First-principles data

## scandium-doped wurtzite AlN (41.7% of cation sites), (0001)-oriented film at -1% biaxial strain, single Al28Sc20N48 special quasirandom structure
LDA results
remark: not checked against measurements
piezoelectrically stiffened longitudinal sound velocity along the c axis: 8.12 km/s

## Σ7 (321)[-111] symmetric tilt grain boundary in rock-salt HfN
r²SCAN results
r_void,max (void center to nearest nucleus): 2.17 Å

## o-phase Hf0.5Zr0.5O2 with W(001) top and bottom electrodes, model's 7 Zr atoms bonded to six O in the orthorhombic Hf0.5Zr0.5O2 in a stack
PBEsol on r²SCAN geometries results
remark: atoms' shifts narrowly missed their lab check; one small model of the interface; the shift's zero is unsure by a few tenths of an eV
mean initial-state Zr 3d binding-energy shift (relative to the mean line 3 to 5.5 Å from the metal in the orthorhombic Hf0.5Zr0.5O2): -0.25 eV
lowest initial-state Zr 3d binding-energy shift (relative to the mean line 3 to 5.5 Å from the metal in the orthorhombic Hf0.5Zr0.5O2): -0.48 eV
highest initial-state Zr 3d binding-energy shift (relative to the mean line 3 to 5.5 Å from the metal in the orthorhombic Hf0.5Zr0.5O2): -0.08 eV

## bare α-Al2O3(0001), Cl atom (bonded to Al of the surface) of reacted GeCl4 (split into Cl3Ge (on Al and O) and Cl (on Al)), coverage 0.73 per nm²
PBEsol ΔSCF on r²SCAN+rVV10 geometries results
remark: its lab check passed, but had no case like this; other products may be lower
Cl 2p3/2 binding energy (referenced to the vacuum level of the adsorbate-free surface, calibrated to one measured line): 202.94 eV

## gas-phase dissociative ionization e⁻ + GaH2(OMe) → GaH2 + OCH3⁺ (rearranged) + 2 e⁻
r²SCAN-D4//ωB97X-D3(BJ) results
remark: not checked against measurements
0 K thermochemical limit for the reaction: 11.24 eV

## amorphous Al2O3 between TaN(001) electrodes with 4.8 more O per nm², O atom (bonded to 2 Al at 1.74 to 1.79 Å and 1 Ta at 2.09 Å; 1.9 Å into the amorphous Al2O3 from the electrode's outer plane) in a stack
r²SCAN ΔSCF results
remark: atoms' shifts narrowly missed their lab check; one small model of the interface; the stack has a lower, rebuilt form; the oxide's binding energies are probably too high
O 1s core-level binding energy referenced to EF and calibrated against one experimental peak: 531.62 eV

## hydroxylated m-HfO2(-111) slab with 2.3 singly coordinated and 2.3 bridge-bonded OH groups per nm² of surface, C atom (in C13H17Hf; bonded to H, 2 C and Hf; one of 8 alike) of the adsorbed product of the step O-H* + Hf(MeCp)2Me(OMe) → O-Hf(MeCp)2Me* + MeOH, adsorbate coverage of 0.76 per nm²
PBEsol ΔSCF on r²SCAN+rVV10 geometries results
remark: its lab check passed, but had no case like this; the product may have lower forms
C 1s binding energy (referenced to the vacuum level of the adsorbate-free surface, calibrated to one measured line): 289.54 eV

## Ir (space group Fm-3m), self-supporting film (orientation (111), thickness 1.33 nm), 6 ML, T = 300 K, I ∥ [10-1]
PBEsol on rescaled r²SCAN geometries results
remark: not checked against measurements
ballistic conductance per unit width for a Fermi level shift of -0.2 eV: 31.8 G₀/nm
ballistic conductance per unit width for a Fermi level shift of -0.1 eV: 31.6 G₀/nm
ballistic conductance per unit width for a Fermi level shift of +0.1 eV: 31.7 G₀/nm
ballistic conductance per unit width for a Fermi level shift of +0.2 eV: 29.7 G₀/nm

## InGaZnO4 in the amorphous phase, O atom (bonded to 1 In, 1 Ga and 2 Zn; 3.28 Å from the defect) at an O vacancy holding two H (charge 0; as two H on metals; the missing O was bonded to 1 In, 1 Ga and 1 Zn; nearest metals Ga at 1.9 Å, Zn at 2.3 Å, In at 2.5 Å, Ga at 2.8 Å and Ga at 3.1 Å)
r²SCAN results
remark: not checked against measurements; a learned potential made the glass; includes a lasting rearrangement of the glass; with the core hole its sign may differ
initial-state O 1s core-level binding energy shift relative to the O average in the defect-free film: 0.63 eV
initial-state O 1s core-level shift (CLS) from the same atom's binding energy in the pristine structure: 0.08 eV

## formation of [MoO2(H2PO4)(OH)(H2O)2] from [MoO2(OH)2(H2O)] and H3PO4 in aqueous solution, ligand, in any protonation state: phosphate
r²SCAN-D4/SMD//B3LYP-D4 with 12 explicit outer waters results
remark: not checked against measurements, and ωB97M-V/SMD's mean absolute error on binding constants is 1.8 log units
logarithmic equilibrium constant log K at 25 °C: 0.9

## Mo, vacancy-assisted diffusion of substitutional silver on molybdenum sites, path: the lowest for long-range travel
RPBE results
remark: the same calculation in PBEsol missed its lab check
activation volume for migration (positive when the barrier increases with pressure): 0.4 Å³
biaxial strain sensitivity of the activation energy for migration, (110) plane, tension positive, signed minimum over orientations: -56 meV/%
highest slope of migration energy vs. tensile biaxial strain in the (110) plane among hop orientations: 54 meV/%
min. dE_m/dε over orientations (uniaxial stress ∥ [100], tensile ε > 0): -8 meV/%
max. dE_m/dε over orientations (uniaxial stress ∥ [100], tensile ε > 0): 5 meV/%

## a free-standing (010) film of 7 cation layers cut from polar orthorhombic (Pca21) Hf0.5Zr0.5O2, polar axis c, Hf and Zr in alternate planes, bare
r²SCAN+rVV10 results
remark: not checked against measurements
avg. cation Bader charge, cation layer no. 1 from higher-vacuum-level surface: 2.59 e
avg. cation Bader charge, cation layer no. 2 from higher-vacuum-level surface: 2.66 e
avg. cation Bader charge, cation layer no. 3 from higher-vacuum-level surface: 2.66 e
avg. cation Bader charge, cation layer no. 4 from higher-vacuum-level surface: 2.67 e
avg. cation Bader charge, cation layer no. 5 from higher-vacuum-level surface: 2.67 e
avg. cation Bader charge, cation layer no. 6 from higher-vacuum-level surface: 2.66 e

## amorphous Ga-Zn-O with Ga:Zn = 1:1, H atom (of a hydroxyl; nearest O at 0.997 and 1.69 Å; its O has Ga at 1.83 Å (which has 4 O), Zn at 2.03 Å (4 O)) at interstitial H (charge -1; as a hydroxyl; nearest metals Zn at 2.3 Å, Ga at 2.3 Å, Ga at 2.5 Å, Ga at 3.2 Å and Zn at 3.3 Å)
HSE06 on r²SCAN geometries results
remark: such values missed their lab check, which had only other elements; a learned potential made the glass; it may ionize in a larger cell; metals trap two of the electrons, and in HSE06 such forms are almost never as stable as charge +1; includes a lasting rearrangement of the glass
²H QCC (C_Q): 0.200 MHz
asymmetry ηQ of the quadrupole coupling tensor: 0.17

## adsorbate-free Si(100) with buckled Si-Si dimers in a p(2×2) arrangement, surface Si atom (bonded to 3 Si, and to F of the adsorbate; 0.3 Å below the adsorbate-free surface's top heavy atom; one of 3 alike) beside reacted SF4 (split into FS (on Si) and 3 × F (on Si)), adsorbate coverage of 0.85 per nm²
r²SCAN ΔSCF on r²SCAN+rVV10 geometries results
remark: its lab check passed, but had no case like this; other products may be lower
Si 2p3/2 binding energy (referenced to the vacuum level of the adsorbate-free surface, calibrated to one measured line): 105.26 eV
Si 2p3/2 BE shift from the substrate signal: 1.01 eV
Si 2p3/2 core-level shift excluding final-state screening, relative to the same line of the substrate: 0.64 eV
final-state term of ΔEB(Si 2p3/2) relative to the substrate peak: 0.37 eV

## graphite(0001) surface, one impact of a neutral 30 eV Ar atom, incident along the normal, aimed at a point 0.1 Å from the highest C atom, on a line that passes 0.10 Å from C at the top and 1.36 Å from C at the top, slab at 0 K, at the moment of the greatest force on the projectile
RPBE on r²SCAN geometries results
remark: not checked against measurements; one trajectory, not a mean
potential energy referenced to the undisturbed surface and a distant projectile: 15.81 eV

## OH-terminated amorphous TiO2 (4.1 OH nm⁻²), reaction O-H* + MoO2Br2 → O-MoOBr2(OH)*, 1.46 nm² slab cell, gas phase at 10 Pa
transition-state theory on rev-vdW-DF2//r²SCAN+rVV10 results
remark: this method missed its lab check on sticking probabilities; a higher saddle may lie on the way; an unconfirmed saddle; from a constrained structure, not a true saddle; one patch of a glass that a learned potential made; the product can fall back, so it assumes a further step that takes 1 s; with estimated vibrations
base-10 logarithm of the per-site net rate in s⁻¹ at 150 °C, assuming no competing reactions: -3.1
base-10 logarithm of the per-site net rate in s⁻¹ at 250 °C, assuming no competing reactions: -5.2
base-10 logarithm of the per-site net rate in s⁻¹ at 350 °C, assuming no competing reactions: -6.7
base-10 logarithm of the per-site net rate in s⁻¹ at 450 °C, assuming no competing reactions: -7.8

## HfO4Si (space group I41/amd), N(O)–V(O) complex, net charge +1 e
r²SCAN results
remark: such values missed their lab check
O 1s binding energy shift relative to defect-free bulk in the initial-state approximation (single atom 5.7 Å from the defect centre): 0.63 eV

## gas-phase reaction [ZnCl(NMe2)]2 → 2 ZnCl(NMe2)
ωB97M-V//PBE0-D3(BJ) results
remark: not checked against measurements
dissociation enthalpy at 298 K: 171.1 kJ mol⁻¹
free energy change ΔG for the reaction at 298 K, 1 bar: 112 kJ mol⁻¹
free energy change ΔG for the reaction at 500 K, 1 bar: 71 kJ mol⁻¹
free energy change ΔG for the reaction at 700 K, 1 bar: 32 kJ mol⁻¹

## MoF6 adsorbed on bare rutile-phase SnO2(110), coverage 0.78 per nm², reacted: split into MoF5 (on O and Sn) and F (on Sn), 1 Mo-F bond opened
r²SCAN+rVV10 results
remark: not checked against measurements; depends on the slab's thickness; other products may be lower
adsorption energy of the reacted state relative to the gas-phase molecule (negative if exothermic): -2.45 eV

## HfCl4 adsorption complex on OH-covered amorphous Ta2O5, with 4.7 OH groups/nm², adsorbed as the whole molecule, 0.79 per square nanometre
RPBE-D3//r²SCAN+rVV10 results
remark: not checked against measurements; distant slab atoms move, so it may depend on the cell's size; one small patch, and a learned potential made the glass; the surface is metastable, as it has a lower form
adsorption energy (negative if bound): -1.64 eV

## two-atom system of uncharged Ni and W in free space, lowest-energy state found, with respect to the isolated atoms
scalar-relativistic CCSD(T) results
remark: not checked against measurements; less sure, as one determinant describes the pair poorly
interaction energy ΔE_int at 0.7 Å: 715.1 eV
interaction energy ΔE_int at 0.9 Å: 228.0 eV

## TaCl5 + TaCl5 fragmentation channel of gas-phase (TaCl5)2
ωB97M-V//ωB97X-D3(BJ) results
remark: not checked against measurements
bond dissociation energy at 0 K: 0.76 eV

## gas-phase dissociation CMe4 → tBu + CH3, parent molecule: neopentane
CCSD(T)//ωB97X-D3(BJ) results
remark: not checked against measurements
bond dissociation energy at 0 K: 3.71 eV

## amorphous W2N with one added Li atom, starting positions at the largest voids, after relaxation, mean over sites
RPBE on r²SCAN geometries results
remark: the same calculation in r2SCAN missed its lab check; a learned potential made the glass; the glass settled further at some sites; some hops don't start from their lowest state; a lower path may be missing; single hops understate the barrier to diffusion
energy barrier of the most facile single hop: 1.25 eV
saddle-point energy of the lowest-barrier hop relative to bulk Li: 0.44 eV

## Si dangling bond (backed by three O) with added Cl near the interface of SiO2 on Si(001), a-SiO2 side of interface 1, d = 3.1 Å
r²SCAN results
remark: one site in one model; the site was built around H, so may be tight; a lower structure may be missing; not checked against measurements
dissociation energy for release of a free Cl atom, defect charge q = 0 in both initial and final states: 5.10 eV
chlorine binding energy referenced to the free atom for a Fermi level at the silicon valence band edge (positive when bound): 5.10 eV
Cl detachment energy to a free atom (electron chemical potential at Si midgap, positive if bound): 5.10 eV
binding energy relative to an isolated Cl atom with the Fermi level at the Si conduction band minimum (positive = bound): 5.10 eV

## 4H-CSi, Mg(Si), 4H polytype, charge 0, spin 1, on the quasi-cubic site of Si, about Cs symmetry, nucleus: C with 3 Si at 1.85 to 1.86 Å and 1 Mg at 2.15 Å, with the most spin
HSE06 results
smallest-magnitude principal component of the carbon-13 HFC tensor: -1.93 MHz
¹³C hyperfine tensor eigenvalue with the second-largest absolute value: -2.90 MHz
principal ¹³C hyperfine coupling constant of largest magnitude: 68.5 MHz
part of the ¹³C hyperfine constant a_iso due to core-electron spin polarization: -27.6 MHz

## acac adlayer/IrAl(110) (Al/Ir termination), 1.02 nm² cell, acac: acetylacetonate
rev-vdW-DF2 results
remark: not checked against measurements
adlayer energy of formation normalized per adsorbate, 1.0 adsorbates per nm², reference gases CH4, H2O and H2: 3.87 eV
adlayer energy of formation normalized per adsorbate, 2.0 adsorbates per nm², reference gases CH4, H2O and H2: 3.84 eV
adlayer energy of formation normalized per adsorbate, 4.9 adsorbates per nm², reference gases CH4, H2O and H2: 4.88 eV

## B at the Σ5 (210)[001] symmetric tilt grain boundary in fcc Cu, interstitial, 3.5 solute atoms per nm²
r²SCAN results
nearest-neighbor B-Cu distance (shortest): 2.10 Å
net atomic charge of the B solute from Bader analysis: -0.37 e
extra boundary-normal displacement of the grains compared with the clean boundary (positive = expansion): 0.17 Å

## the aqueous equilibrium [Zn(H2O)6]²⁺ + C5H7O2⁻ ⇌ [Zn(C5H7O2)(H2O)4]⁺ + 2 H2O, ligand, in any protonation state: acetylacetonate
r²SCAN-D4/SMD//B3LYP-D4 with 12 explicit outer waters results
remark: the same calculation in ωB97M-V/SMD missed its lab check; the method's mean absolute error on like measurements is 1.9 log units
log10 of the complex formation constant at 25 °C: 8.7

## EI fragmentation C2F5Br + e⁻ → [CF3]⁺ + CF2Br + 2e⁻ (gas phase), parent molecule: bromopentafluoroethane
PBE0-D3(BJ)//ωB97X-D3(BJ) results
0 K thermochemical limit for the reaction: 12.76 eV

## monoclinic O2Zr (space group P21/c), F(i), total magnetization (μB): 1 for q = 0, 0 for q = -1, metastable minimum for q = -1
HSE06 results
transition level ε(0/-) measured from the VBM: 1.75 eV
transition level ε(0/-) measured down from the CBM: 3.54 eV

## wurtzite AlN(0001) sandwiched between short-circuited Zr-terminated ZrB2(0001) electrodes, AlB2-structure ZrB2 strained onto a film of 8 cation planes, atomically abrupt contacts, single-domain state, plane numbering follows the polarization direction
r²SCAN+rVV10 results
remark: not checked against measurements
N(EF) in cation plane 7: 0.0020 per eV per cation
N(EF) in cation plane 8: 0.0062 per eV per cation